First-principles data

Q: What does DFT-r2SCAN give for Ti2SbP (P63/mmc)?
A: The avg. imaginary dielectric constant from band-to-band transitions (800–2500 nm) is 35.3, the volume-normalized absorption cross-section of a small spherical particle in water, averaged over λ = 700–1350 nm is 5.6 μm² per μm³ and the volume-normalized absorption cross-section of a small spherical particle in water, averaged over λ = 400–700 nm is 11.7 μm² per μm³.

Q: What does DFT-r2SCAN give for MnCo5Al4 (P4/mmm)?
A: The avg. imaginary dielectric constant from band-to-band transitions (800–2500 nm) is 30.1, the volume-normalized absorption cross-section of a small spherical particle in water, averaged over λ = 700–1350 nm is 6.0 μm² per μm³ and the volume-normalized absorption cross-section of a small spherical particle in water, averaged over λ = 400–700 nm is 15.3 μm² per μm³.

Task: estimate the DFT-r2SCAN result for ThPt2Ge2 (P4/nmm).
Answer: avg. imaginary dielectric constant from band-to-band transitions (800–2500 nm) 24.3, volume-normalized absorption cross-section of a small spherical particle in water, averaged over λ = 700–1350 nm 6.4 μm² per μm³ and volume-normalized absorption cross-section of a small spherical particle in water, averaged over λ = 400–700 nm 15.2 μm² per μm³

Task: estimate the DFT-r2SCAN result for Sc4Zn3Ga (R-3m).
Answer: avg. imaginary dielectric constant from band-to-band transitions (800–2500 nm) 12.7, volume-normalized absorption cross-section of a small spherical particle in water, averaged over λ = 700–1350 nm 4.5 μm² per μm³ and volume-normalized absorption cross-section of a small spherical particle in water, averaged over λ = 400–700 nm 15.3 μm² per μm³

Task: estimate the DFT-r2SCAN result for Sc4PtGe3 (Pmm2).
Answer: avg. imaginary dielectric constant from band-to-band transitions (800–2500 nm) 33.2, volume-normalized absorption cross-section of a small spherical particle in water, averaged over λ = 700–1350 nm 5.8 μm² per μm³ and volume-normalized absorption cross-section of a small spherical particle in water, averaged over λ = 400–700 nm 16.6 μm² per μm³

Task: estimate the r2SCAN+rVV10 result for L21 ScNi2Al.
Answer: avg. imaginary dielectric constant from band-to-band transitions (800–2500 nm) 27.0, volume-normalized absorption cross-section of a small spherical particle in water, averaged over λ = 700–1350 nm 7.5 μm² per μm³ and volume-normalized absorption cross-section of a small spherical particle in water, averaged over λ = 400–700 nm 20.1 μm² per μm³

Q: What does DFT-r2SCAN give for Nb3Si2 (P4/mbm)?
A: The avg. imaginary dielectric constant from band-to-band transitions (800–2500 nm) is 38.7, the volume-normalized absorption cross-section of a small spherical particle in water, averaged over λ = 700–1350 nm is 4.7 μm² per μm³ and the volume-normalized absorption cross-section of a small spherical particle in water, averaged over λ = 400–700 nm is 13.3 μm² per μm³.

Q: What does DFT-r2SCAN give for Pr3Pt3Sb4 (I-43d)?
A: The avg. imaginary dielectric constant from band-to-band transitions (800–2500 nm) is 23.5, the volume-normalized absorption cross-section of a small spherical particle in water, averaged over λ = 700–1350 nm is 9.0 μm² per μm³ and the volume-normalized absorption cross-section of a small spherical particle in water, averaged over λ = 400–700 nm is 9.6 μm² per μm³.

Task: estimate the DFT-r2SCAN result for PtGaGe (Pnma).
Answer: avg. imaginary dielectric constant from band-to-band transitions (800–2500 nm) 48.8, volume-normalized absorption cross-section of a small spherical particle in water, averaged over λ = 700–1350 nm 3.5 μm² per μm³ and volume-normalized absorption cross-section of a small spherical particle in water, averaged over λ = 400–700 nm 14.2 μm² per μm³

Q: What does DFT-r2SCAN give for Mg5In2 (Ibam)?
A: The avg. imaginary dielectric constant from band-to-band transitions (800–2500 nm) is 44.5, the volume-normalized absorption cross-section of a small spherical particle in water, averaged over λ = 700–1350 nm is 2.2 μm² per μm³ and the volume-normalized absorption cross-section of a small spherical particle in water, averaged over λ = 400–700 nm is 7.2 μm² per μm³.

Task: estimate the DFT-r2SCAN result for Hf3TaN2 (Cmcm).
Answer: avg. imaginary dielectric constant from band-to-band transitions (800–2500 nm) 22.4, volume-normalized absorption cross-section of a small spherical particle in water, averaged over λ = 700–1350 nm 7.7 μm² per μm³ and volume-normalized absorption cross-section of a small spherical particle in water, averaged over λ = 400–700 nm 14.7 μm² per μm³

Task: estimate the DFT-r2SCAN result for LaIrSn (P-62m).
Answer: avg. imaginary dielectric constant from band-to-band transitions (800–2500 nm) 22.0, volume-normalized absorption cross-section of a small spherical particle in water, averaged over λ = 700–1350 nm 5.5 μm² per μm³ and volume-normalized absorption cross-section of a small spherical particle in water, averaged over λ = 400–700 nm 11.2 μm² per μm³

Task: estimate the DFT-r2SCAN result for Ti5Al2C3 (R-3m).
Answer: avg. imaginary dielectric constant from band-to-band transitions (800–2500 nm) 24.8, volume-normalized absorption cross-section of a small spherical particle in water, averaged over λ = 700–1350 nm 6.18 μm² per μm³ and volume-normalized absorption cross-section of a small spherical particle in water, averaged over λ = 400–700 nm 12.3 μm² per μm³

Task: estimate the DFT-r2SCAN result for Y4C5 (Pbam).
Answer: avg. imaginary dielectric constant from band-to-band transitions (800–2500 nm) 11.0, volume-normalized absorption cross-section of a small spherical particle in water, averaged over λ = 700–1350 nm 12.5 μm² per μm³ and volume-normalized absorption cross-section of a small spherical particle in water, averaged over λ = 400–700 nm 21.3 μm² per μm³

Q: What does DFT-r2SCAN give for Nb4SiC2 (Cmcm)?
A: The avg. imaginary dielectric constant from band-to-band transitions (800–2500 nm) is 47.8, the volume-normalized absorption cross-section of a small spherical particle in water, averaged over λ = 700–1350 nm is 4.1 μm² per μm³ and the volume-normalized absorption cross-section of a small spherical particle in water, averaged over λ = 400–700 nm is 13.4 μm² per μm³.

Q: What does DFT-r2SCAN give for BaAgIn2Sn (I4mm)?
A: The avg. imaginary dielectric constant from band-to-band transitions (800–2500 nm) is 22.9, the volume-normalized absorption cross-section of a small spherical particle in water, averaged over λ = 700–1350 nm is 4.74 μm² per μm³ and the volume-normalized absorption cross-section of a small spherical particle in water, averaged over λ = 400–700 nm is 12.7 μm² per μm³.